Task: estimate the PBEsol result for Al diffusion along the Σ13 (31-40)[0001] symmetric tilt grain boundary in hcp Ru (remark: the same calculation in r2SCAN missed its lab check).
Answer: segregation energy, E_seg, with respect to the most stable bulk site in Ru (negative for attraction) -0.80 eV